r²SCAN gives an ordered In₀.₂Ga₀.₈P₀.₈As₀.₂(010) slab (space group #8) (3.9 Å thick) an ionisation energy of 5.71 eV.

GGA-PBEsol gives Mg5 Se4 Sr1 Te2 (space group #5) an electron band mass of 0.34 m₀.

HISS predicts that the (100) surface of CdSe (space group Pmmn) (6.5 Å film) has an ionisation energy of 6.59 eV. In experiments on CdSe (wurtzite, P63mc), the ionisation energy is 6.62 eV (photothreshold).

HSE gives the (010) surface of BaSnS3 (space group Pnma) (3.9 Å film) a calculated lowest direct band-gap energy E_dir of 3.838 eV.

GGA-PBEsol gives a neutral O vacancy defect (Vac(O)) in Ga1 O4 Zn3 (space group #121) (supercell of 32 atoms) a DOS within ~0.4 eV of EF of 0.106 states/eV per atom.

r²SCAN+rVV10 gives Mn replacing Co (Mn(Co)) (next to 3 Ga and 6 Zr) in Co2 Ga4 Zr3 (space group #174) (site fraction 1/6) a DOS within ~0.4 eV of EF of 0.422 states/eV per atom.

PBEsol+SOC gives Ti replacing Cu (Ti(Cu)) in C1 Cu1 N1 S1 (space group #186) (site fraction 1/8) a net spin magnetic moment per cell of 3.001 Bohr magnetons, a largest on-site spin moment of 1.573 Bohr magnetons and a maximum absolute site-resolved orbital moment m_orb of 0.032 Bohr magnetons.

TASK gives Cl replacing O (Cl(O)) (site 2 of 3) in La2 O6 W1 (space group #14) (Cl doping level: 8.33%) (remark: doubtful: differences from other cells or methods may come from unequal k-meshes, smearings or other settings) a largest on-site spin moment of 0.723 Bohr magnetons.

r²SCAN+SOC gives neutral interstitial Cu (Cuᵢ) in ordered Cd₀.₇₅Zn₀.₂₅Te (space group #26) (32-atom cell, μi = μi(pure element)) (remark: doubtful: it includes the strain energy of another functional's geometry) a formation energy E_f of 2.01 eV.

SevenNet-l3i5 (machine-learned potential) predicts that In2 O1 Sc6 (space group #225) has a Hill shear modulus of 33.69 GPa, a modulus of elasticity (Hill average) of 87.56 GPa, an elastic stiffness coefficient c11 of 109.5 GPa, an elastic stiffness coefficient c12 of 54.47 GPa, an elastic stiffness coefficient c44 of 38.55 GPa and a Poisson's ratio νH in the Hill approximation of 0.300.

HSE gives the (110) surface of Ti4Ru5Si (space group P4/mmm) (8.6 Å film) (remark: doubtful) a DOS within ~0.2 eV of EF of 0.386 states/eV per atom.

sX-LDA gives H replacing O (H(O)) (6-fold site) in Ca6 O8 Sn1 (space group #225) (site fraction 1/16) (remark: doubtful) a net spin magnetic moment per cell of 0.500 Bohr magnetons and a largest on-site spin moment of 0.027 Bohr magnetons.